Computed values

r²SCAN+SOC run on MgY₃Pd₂CuAl₂ (Amm2) finished: average DOS within approximately ±0.4 eV of the Fermi level = 0.589 states/eV per atom
GGA-PBEsol run on Hf₂Ge (I4/mcm), Ge-site Mg (MgGe), substituted fraction x = 1/8 finished: average DOS within approximately ±0.4 eV of the Fermi level = 0.573 states/eV per atom
HSE06 hybrid DFT run on Sr5Ge3 (I4/mcm), As substituting for Ge (9-fold site), 1 in 12 finished: average DOS within approximately ±0.4 eV of the Fermi level = 0.207 states/eV per atom
r²SCAN+SOC run on ordered Sn₀.₃Ge₀.₇ (Imm2), neutral vacancy on the Ge sublattice (VGe) (site 3 of 7), 30-atom simulation cell finished: average DOS within approximately ±0.4 eV of the Fermi level = 0.218 states/eV per atom
optB86b-vdW run on Zr2TiNb3N6 (P3m1) finished: average DOS within approximately ±0.4 eV of the Fermi level = 0.362 states/eV per atom
GGA-PBEsol run on Hf3W2Ti3Si8 (Pm), Ni substituting for Si (site 8 of 8), 1 in 16 (remark: doubtful: the cell may not be fully relaxed) finished: average DOS within approximately ±0.4 eV of the Fermi level = 0.504 states/eV per atom
GGA-PBEsol run on Zr₂Ti₂VN₅ (R3̄m), Zr-site Hf (Hf_Zr), substituted fraction x = 1/8 (remark: doubtful: the cells may differ in a second way, such as a distortion that only some of them made, so their differences needn't come from the stated change) finished: average DOS within approximately ±0.4 eV of the Fermi level = 0.447 states/eV per atom
optB86b-vdW run on Hf₂TaSe₆, 2D slab finished: average DOS within approximately ±0.4 eV of the Fermi level = 0.384 states/eV per atom
HSE06 hybrid DFT run on NiCuAl2 (Fm-3m), Au substituting for Cu, 1 in 8 finished: average DOS within approximately ±0.4 eV of the Fermi level = 0.180 states/eV per atom
SOGGA run on Au₅Ag₂In₃ (C2/c) finished: average DOS within approximately ±0.4 eV of the Fermi level = 0.307 states/eV per atom
r²SCAN+SOC run on Ag₃SiTe₄ (I4̄2m), Si-site Ga (GaSi), substituted fraction x = 1/5 finished: average DOS within approximately ±0.4 eV of the Fermi level = 0.471 states/eV per atom
AM05 run on Y₂CoZn (Fm3̄m), Co-site Cu (CuCo), substituted fraction x = 1/8 finished: average DOS within approximately ±0.4 eV of the Fermi level = 0.752 states/eV per atom